Simulation summary

At the r²SCAN level, BaMnS3 (C2/c) shows a C44 of 0.4 GPa, a C55 of 8.7 GPa, a C66 of 28.3 GPa, a C15 of 3.4 GPa, a C25 of 1.3 GPa and a C35 of 8.9 GPa.